| Crystal | Method | Remark | Intrinsic carrier concentration at 300 K [cm⁻³] | Intrinsic carrier concentration at 600 K [cm⁻³] | Intrinsic carrier concentration at 900 K [cm⁻³] |
|---|---|---|---|---|---|
| anduoite (ruthenium diarsenide) | r2SCAN+SOC | The undoped crystal's own electrons and holes change the coefficient by 10 μV/K or more up to 10¹⁸ per cm³ at 600 K and up to 10²⁰ at 900 K, and the second set's often at heavier doping and lower temperature too. Those values hang on the gap, and on giving electrons and holes the same relaxation time. r2SCAN usually makes a gap too narrow. HSE06 gives these bands a gap of 0.97 eV | 5.1e+14 | 6e+17 | 9.2e+18 |